First-principles data

According to HSE06 (relaxed in HSE06), H interstitial in amorphous In-Ga-Sn-O (In:Ga:Sn = 4:1:1) (155-atom supercell, sample 6, E_F at the CBM, referenced to ½H2) (remark: a learned potential made the glass; not checked against measurements; includes a lasting rearrangement of the glass) has a formation energy E_f at the most favorable site for OH with two neighboring trapped electrons at charge -1 of -0.13 eV.

According to HISS, hydrogen interstitial (H_i) in amorphous In-W oxide with In:W = 5:1 (165-atom supercell, sample 1, E_F at the CBM, referenced to ½H2) (remark: a learned potential made the glass; not checked against measurements) has a lowest defect formation energy over all sites, charge state +1 of -0.74 eV and a formation energy at the most stable site in charge state -1 (hydride only at charge -1) of 0.00 eV.

According to DFT (r2SCAN), H interstitial in amorphous In-Si-Zn-O (In:Si:Zn = 3:1:2) (145-atom supercell, sample 4, E_F at the CBM, referenced to ½H2) (remark: a learned potential made the glass; not checked against measurements; includes a lasting rearrangement of the glass) has a formation energy E_f at the most favorable site for OH with two neighboring trapped electrons at charge -1 of 0.30 eV.

At the hybrid DFT (HSE06) level, hydrogen interstitial (H_i) in amorphous SnO2 (156-atom supercell, sample 2, E_F at the CBM, referenced to ½H2) (remark: a learned potential made the glass; not checked against measurements) shows a lowest defect formation energy over all sites, charge state +1 of -1.97 eV and a formation energy at the most stable site in charge state -1 (hydride only at charge -1) of 0.67 eV.